## monoclinic Mg3Ag4Zn2 (C2/m)
r2SCAN results
width of the hyperbolic frequency range: 0.00 eV
avg. Im ε_inter for λ from 800 to 2500 nm: 14

## orthorhombic Ce(IO3)2F2 (Pna2_1)
r2SCAN results
electron effective mass mn* (density of states): 29 m₀
effective DOS Nc (T = 300 K): 4e+21 cm⁻³
energy difference between the first and second conduction bands: 0.00 eV
hole effective mass mh*: 5.1 m₀
hole density-of-states effective mass: 6.4 m₀
effective DOS Nv (T = 300 K): 4.1e+20 cm⁻³

## Hf2CCl2 (P-3m1)
r2SCAN+rVV10 results
electronic density of states N(EF) with SO coupling: 0.22 per eV per atom
cohesion energy calculated with SO coupling: 6.32 eV atom⁻¹

## rhombohedral Sc3Pt4In (R-3m)
r2SCAN results
remark: metallic, and in good metals electrons carry most of the heat
bulk modulus divided by modulus of rigidity: 4.29
longitudinal elastic wave velocity (vl): 3.98 km/s
shear sound velocity: 1.68 km/s
average sound velocity: 1.90 km/s
Debye temperature (ΘD): 217 K
minimum lattice thermal conductivity: 0.60 W m-1 K-1

## SrMgSn(PO4)2 (P-1)
r2SCAN shifted to the HSE06 gap results
principal refractive index at 589 nm (36° from b): 1.73
refractive index at 589 nm at 21° to the c axis: 1.74
refractive index for 589 nm light polarised at an angle of 35° to the a-axis: 1.77

## La2Pd2Cu (C2/m)
r2SCAN results
real dielectric function ε1(633 nm): -1.9
optical dielectric constant (imaginary part, 633 nm): 13

## TlZnRuF6 (Imma)
r2SCAN shifted to the HSE06 gap results
calculated E_onset − Eg: 0.33 eV
direct absorption edge (α = 10 μm⁻¹): 4.27 eV
α at 589 nm (direct transitions only): 0.00 per μm
ideal solar cell efficiency for a 0.5 μm thick absorber with direct absorption only: 1.9 %

## orthorhombic ScMg2Ir2 (Cmmm)
r2SCAN results
enthalpy of formation: -0.59 eV atom⁻¹

## Hf2ZrNiPd3As4 (Pm)
r2SCAN results
plasma energy ħω_p: 1.06 eV
root-mean-square Fermi velocity: 3.02 ×10⁵ m/s
λ × ρ0: 138 ×10⁻¹⁶ Ω m²
minimum plasma frequency: 0.88 eV
maximum plasma energy ħω_p: 1.16 eV
figure of merit ρλ along the optimal transport axis: 106 ×10⁻¹⁶ Ω m²

## tetragonal ScHf2AlC (P4/mmm)
r2SCAN results
avg. Im ε_inter for λ from 800 to 2500 nm: 4.9

## orthorhombic Sr2CoFeO6 (Cmmm)
r2SCAN+U results
lightness (L*): 65
CIELAB a* (+ red, − green): 6
CIELAB yellow-blue coordinate b*: -4
chroma C*: 7

## triclinic AuSb2F12 (P-1)
r2SCAN+rVV10 results
bulk modulus: 21 GPa